We ran DFT (r2SCAN) on monoclinic Ag$_2$Fe$_4$S$_7$ (silver iron sulfide) in P2$_1$ and found that its shear modulus is 16 GPa and its Young's modulus is 41 GPa.